- HfSe3 (P21/m), neutral Hf vacancy: r2SCAN+rVV10 vacancy-induced Δμ_tot 0.00 μ_B
- normal spinel MgIn₂S₄, neutral vacancy on the In sublattice: r2SCAN+rVV10 vacancy-induced Δμ_tot 1 μ_B
- rock-salt MnN (Fm-3m), neutral N vacancy: r²SCAN vacancy-induced Δμ_tot 0.04 μ_B
- CrVO4-type InPO4 (Cmcm), neutral O vacancy: HSE vacancy-induced Δμ_tot 0.00 μ_B
- La₂Ni₂Ag (Cmmm, #65), neutral vacancy on the Ni sublattice: r²SCAN vacancy-induced Δμ_tot 0.00 μ_B
- FePdSb₆ (C2/m, #12), neutral vacancy on the Fe sublattice: r²SCAN vacancy-induced Δμ_tot 0.00 μ_B
- In3AlSb4 (P-43m), neutral Al vacancy: r2SCAN+rVV10 vacancy-induced Δμ_tot 0.00 μ_B
- Tl2Cu2GeTe4 (Ibam), neutral Cu vacancy: r²SCAN vacancy-induced Δμ_tot 0.00 μ_B
- LiCuTa₂O₆ (R3, #146), neutral vacancy on the O sublattice: r²SCAN vacancy-induced Δμ_tot 0.00 μ_B
- La₂Rh₂In (P4/mbm, #127), neutral vacancy on the La sublattice: r²SCAN vacancy-induced Δμ_tot 0.00 μ_B
- Sr5Nb4O15 (P-3c1), neutral Nb vacancy: r²SCAN vacancy-induced Δμ_tot 1 μ_B
- ZrRhSi2 (Pnma), neutral Rh vacancy: r²SCAN vacancy-induced Δμ_tot 0.00 μ_B